| Crystal | System | Method | Remark | O K-edge XANES onset energy at σ = 0.25 Mb [eV] | O K-edge absorption centroid position in the 528–548 eV window [eV] | Energy of the 1st of 5 peaks in the oxygen K-edge X-ray absorption spectrum [eV] | Position of the 2nd of 5 oxygen K-edge absorption peaks [eV] | Oxygen K-edge NEXAFS peak position (3rd peak out of 5) [eV] | E_peak (O K-edge XAS, peak 4 of 5) [eV] |
|---|---|---|---|---|---|---|---|---|---|
| amorphous InGaZnO4 (cooled at 3 K/ps) | O atom (neighbours Ga at 1.77 Å (which has 3 O), Zn at 1.96 Å (4 O), In at 2.19 Å (5 O); 3.48 Å from the defect) at an O vacancy (charge +2; the missing O was bonded to 1 Ga and 2 Zn; nearest metals Zn at 2.2 Å, Ga at 2.7 Å, Zn at 2.8 Å, Zn at 3.0 Å and Ga at 3.5 Å), 1 eV broadening, energy scale calibrated to ZnO's measured peak | LAK with a full core hole on r2SCAN geometries | such values missed their lab check; a learned potential made the glass; includes a lasting rearrangement of the glass | 531.39 | 538.51 | 532.8 | 535.1 | 537.2 | 538.8 |